First-principles data

Crystal	Case	Functional	Remark	0 K thermochemical limit for the reaction [eV]
dissociative electron attachment to gas-phase GeF4(OH2) producing GeF4⁻ and H2O	-	CCSD(T)//ωB97X-D3(BJ)	not checked against measurements	-0.98
gas-phase dissociative ionization e⁻ + SnMe2(iPr) → SnMe(iPr) + CH3⁺ + 2 e⁻	-	CCSD(T)//ωB97X-D3(BJ)	not checked against measurements	11.51
gas-phase dissociative ionization e⁻ + Si(OMe)3(Me-amd) → Si(OMe)3⁺ + Me-amd + 2 e⁻	Me-amd: N,N'-dimethylacetamidinato	B2GP-PLYP-D3(BJ)//ωB97X-D3(BJ)	not checked against measurements	10.47
gas-phase dissociative electron attachment e⁻ + Cr(CO)4(CNMe) → Cr(CO)3(CNMe)⁻ + CO	CNMe: methyl isocyanide	PBE0-D3(BJ)//ωB97X-D3(BJ)	not checked against measurements	0.39